DFT results

formula & space group & case & functional & calculated electronic band gap [eV] \\
\hline
CdPb4S4Se & R3m & +2.25% uniaxial strain along [11-20] & HSE06 hybrid DFT & 1.0 \\
Rb2SnH5F & No. 107 & +1.5% uniaxial strain along [100] & r2SCAN meta-GGA & 2.4 \\
SrCd3Al2 & No. 191 & - & HSE06 hybrid DFT & 0.0 \\
Sr2HfNbS6 & No. 123 & - & HSE12s & 0.0 \\
CaIrPb2 & No. 63 & +2% biaxial strain in the (001) plane & HSEsol & 0.0 \\
Hg2Zn2S3Te & No. 160 & +1% biaxial strain in the (11-20) plane, other dimensions held & HSE06 hybrid DFT & 0.0 \\
AuInSn & No. 160 & - & r2SCAN+rVV10 & 0.0 \\
Na2LiSbS4 & No. 82 & I-4 order with 100% unlike pairs & HSE06 hybrid DFT & 3.3 \\
Na2TlInBr4 & No. 74 & - & SCAN & 2.8 \\
BaGdS2 & No. 166 & - & DFT-LDA & 0.0 \\
Zr4N3 & No. 65 & - & r2SCAN-L & 0.0 \\
MgGa2SnN4 & Pmm2 & -1.2% uniaxial strain along [010] & HSE06 hybrid DFT & 1.7 \\